Calculated properties

Sr2TiO4:Sn (Ruddlesden-Popper structure, 2 Sn in place of Ti per 4 f.u.), lowest arrangement found, stress-free, space group Cmmm
functional: HSE06 on r2SCAN+rVV10 geometries
remark: not checked against measurements; its symmetry isn't settled
calculated band gap: 4.96 eV

isolated neutral Cl–Fe atom pair, most stable electronic state found, plus sign indicates excess positive charge on the Fe side
functional: scalar-relativistic r2SCAN
dipole moment (0.2 Å apart): -0.18 D
dipole moment (0.25 Å apart): -4.63 D
dipole moment (0.3 Å apart): -5.20 D
dipole moment (0.35 Å apart): -3.30 D
dipole moment (0.4 Å apart): -0.04 D
dipole moment (0.45 Å apart): 0.45 D